DFT results

H transfer from NH3* to hfac* to form Hhfac* and NH2* on the Ir(111) surface, Hhfac: hexafluoroacetylacetone (enol), hfac: hexafluoroacetylacetonate by rev-vdW-DF2 (remark: this method missed its lab check; a lower minimum lies just before the saddle) → ΔE‡ from the separately adsorbed reactants 0.77 eV